Simulation summary

Within HISS+SOC, As1 Ca2 Cd1 Sb1 (Cmc2<sub>1</sub>) is found to have a calculated band gap E<sub>g</sub> of 1.45 eV.